Simulation summary

At the DFT-PBEsol level, orthorhombic PdIrLa in Imma, no. 74 (remark: without LO-TO splitting) shows a highest Γ-point phonon frequency of 241 cm^-1. At the DFT-PBEsol level, orthorhombic SnGe3Te4 in Pmmm, no. 47 (remark: without LO-TO splitting) shows a highest Γ-point phonon frequency of 137 cm^-1.